Simulation summary

Crystal, System, Functional, Result
gaseous GeH(vinyl), name: hydrido(vinyl)germanium, ωB97M-V//ωB97X-D3(BJ), "proportion of Ge 4p character in the extra electron's orbital in the optimised anion structure 83 %; proportion of C 2p character in the extra electron's orbital in the optimised anion structure 16 %; r_rms (added-electron orbital, anion at its optimized geometry) 2.2 Å"
gaseous GeClI, name: chloroiodogermylene, ωB97M-V//ωB97X-D3(BJ), "proportion of Ge 4p character in the extra electron's orbital in the optimised anion structure 83 %; proportion of I 5p character in the extra electron's orbital in the optimised anion structure 7 %; proportion of Cl 3p character in the extra electron's orbital in the optimised anion structure 6 %; r_rms (added-electron orbital, anion at its optimized geometry) 2.0 Å"
gaseous Ge(vinyl), name: vinylgermanium, ωB97M-V//ωB97X-D3(BJ), "proportion of Ge 4p character in the extra electron's orbital in the optimised anion structure 84 %; proportion of C 2p character in the extra electron's orbital in the optimised anion structure 16 %; r_rms (added-electron orbital, anion at its optimized geometry) 2.1 Å"
gaseous GeH(NH2)2, name: diamidohydridogermanium, ωB97M-V//ωB97X-D3(BJ), "proportion of Ge 4p character in the extra electron's orbital in the optimised anion structure 57 %; proportion of Ge 4s character in the extra electron's orbital in the optimised anion structure 22 %; proportion of H 1s character in the extra electron's orbital in the optimised anion structure 11 %; proportion of N 2p character in the extra electron's orbital in the optimised anion structure 8 %; r_rms (added-electron orbital, anion at its optimized geometry) 1.8 Å"